Calculated properties

| Compound | Symmetry | Case | Method | Remark | Lowest principal elastic dipole moment at charge 0 (positive sign: defect expands the lattice) [eV] | Middle principal value of the elastic dipole tensor Pij at q = 0 (positive = expands the crystal) [eV] | Largest principal value of the elastic dipole tensor in charge state 0 (positive for lattice expansion) [eV] |
|---|---|---|---|---|---|---|---|
| m-zirconium(IV) oxide | - | Ge at an interstitial site, most stable configuration on the diffusion path | HSE | a rival form or path lies close; not checked against measurements | 7.2 | 18.4 | 24.8 |
| 4H-carborundum | P6₃mc | Mg–P complex (Mg_Si–P_Si), lowest formation energy configuration for each q | DD-r2SCAN | not checked against measurements | 3.2 | 6.8 | 10.9 |